{"formula": "lithium aluminum tetrabromide", "sg": "Cmmm, No. 65", "xc": "PW91", "remark": "doubtful: it includes the strain energy of another functional's geometry", "E_form [eV per atom]": -1.30}
{"formula": "dipotassium hexachlorotungstate", "sg": "Fm-3m, No. 225", "experiment": "formation enthalpy -1380 kJ/mol, or -1.589 eV/atom (single crystal, 298 K)", "xc": "PET-MAD-S 1.6 (machine-learned potential)", "E_form [eV per atom]": -1.57}
{"formula": "GeSi2C2Sn", "sg": "P3m1, No. 156", "xc": "r2SCAN", "remark": "doubtful: it includes the strain energy of another functional's geometry", "E_form [eV per atom]": 0.46}
{"formula": "SnGeSe4", "sg": "P2/m", "xc": "LDA", "remark": "doubtful: it includes the strain energy of another functional's geometry", "E_form [eV per atom]": -0.23}
{"formula": "TiRu2GeO8", "sg": "Immm, No. 71", "xc": "PBE", "E_form [eV per atom]": -1.59}
{"formula": "In2Al5AsSb4P2", "sg": "Cm, No. 8", "xc": "PET-MAD-S 1.6 (machine-learned potential)", "E_form [eV per atom]": -0.35}
{"formula": "Pb9Cd3Se4S2Te6", "sg": "C2/m", "xc": "r2SCAN", "E_form [eV per atom]": -0.56}
{"formula": "Sb4Se3Te3", "sg": "Cm", "xc": "PBEsol", "E_form [eV per atom]": -0.01}
{"formula": "Mg4Al3In", "sg": "R-3m", "xc": "PET-MAD-S 1.6 (machine-learned potential)", "E_form [eV per atom]": 0.02}
{"formula": "ScZnInO4", "sg": "R3m, No. 160", "xc": "PBE", "E_form [eV per atom]": -2.18}
{"formula": "Ag4B3C", "sg": "P-6m2, No. 187", "xc": "r2SCAN", "E_form [eV per atom]": 0.52}
{"formula": "VPBr", "sg": "P3m1, No. 156", "xc": "PBE+D3(BJ)", "E_form [eV per atom]": -0.42}
{"formula": "beta-triniobium octabromide", "xc": "PBE", "remark": "doubtful: it includes the strain energy of another functional's geometry", "E_form [eV per atom]": -1.06}
{"formula": "PtAg3Cu4", "sg": "R3m, No. 160", "xc": "PBEsol", "E_form [eV per atom]": 0.05}
{"formula": "PtPd3Ge2Si2", "sg": "Pm, No. 6", "xc": "SCAN", "remark": "doubtful: it includes the strain energy of another functional's geometry", "E_form [eV per atom]": -0.59}
{"formula": "SnPtSe4", "sg": "C2/m, No. 12", "case": "nanosheet, 1 layer", "xc": "LDA", "remark": "doubtful: it includes the strain energy of another functional's geometry", "E_form [eV per atom]": -0.30}
{"formula": "Ca2PbF6", "sg": "P-3m1, No. 164", "xc": "SevenNet-0 (machine-learned potential)", "E_form [eV per atom]": -3.37}
{"formula": "HfVB4", "sg": "Immm, No. 71", "xc": "PBEsol", "remark": "doubtful: it includes the strain energy of another functional's geometry", "E_form [eV per atom]": -0.88}
{"formula": "InGaSe2", "sg": "I4/mcm, No. 140", "xc": "PET-OMAD-S (machine-learned potential)", "E_form [eV per atom]": -0.47}
{"formula": "tetragonal WSi2", "sg": "I4/mmm", "experiment": "formation enthalpy -22.4 kcal/mol, or -0.324 eV/atom (tetragonal)", "xc": "PBEsol", "E_form [eV per atom]": -0.45}
{"formula": "Al5PSb2As2", "sg": "Cm, No. 8", "xc": "PET-OMat-S (machine-learned potential)", "E_form [eV per atom]": -0.34}
{"formula": "WMoGe2Si2", "sg": "C2/m, No. 12", "xc": "BLYP", "remark": "doubtful: it includes the strain energy of another functional's geometry", "E_form [eV per atom]": 0.19}
{"formula": "HfSSe", "sg": "P3m1, No. 156", "xc": "PBE+D3(BJ)", "E_form [eV per atom]": -1.52}
{"formula": "HfSnS2Te2", "sg": "Pm, No. 6", "xc": "PBE+D3(BJ)", "E_form [eV per atom]": -0.74}
{"formula": "lanthanum aluminum oxide", "sg": "I4/mcm, No. 140", "experiment": "La2Al2O6 (R-3c): formation enthalpy -3588 kJ/mol, or -3.7185 eV/atom (298 K)", "xc": "PBE", "E_form [eV per atom]": -3.32}
{"formula": "SiGe", "sg": "Pm", "xc": "WC", "remark": "doubtful: it includes the strain energy of another functional's geometry", "E_form [eV per atom]": 0.02}
{"formula": "Ba3CdGe4Si", "sg": "Cm, No. 8", "xc": "BLYP", "remark": "doubtful: it includes the strain energy of another functional's geometry", "E_form [eV per atom]": -0.34}
{"formula": "antifluorite disodium telluride", "experiment": "formation enthalpy -351.3 kJ/mol (298 K)", "xc": "LDA", "E_form [eV per atom]": -0.92}
{"formula": "Sc2AlRu3", "sg": "P-3m1, No. 164", "xc": "PBEsol", "remark": "doubtful: it includes the strain energy of another functional's geometry", "E_form [eV per atom]": -0.51}
{"formula": "InGaAl2P3N", "sg": "Pm, No. 6", "xc": "PBEsol", "remark": "doubtful: it includes the strain energy of another functional's geometry", "E_form [eV per atom]": -0.39}
{"formula": "Cd3SeTe2", "sg": "Imm2", "xc": "r²SCAN+D4", "remark": "doubtful: it includes the strain energy of another functional's geometry", "E_form [eV per atom]": -0.59}
{"formula": "Sr4Al2TaNbO12", "sg": "I4/mmm, No. 139", "xc": "SevenNet-0 (machine-learned potential)", "E_form [eV per atom]": -3.00}